Simulation summary

Formula, Space group, Functional, d_min(Pt–first shell) [Å], Longest Pt bond length in the first coordination shell [Å]
Mn3Co2Pt3Ni4, P2/m, PBEsol, 2.557, 2.663
monoclinic Ti₃Co₃NiPtAl₂, Cm, r2SCAN, 2.596, 3.019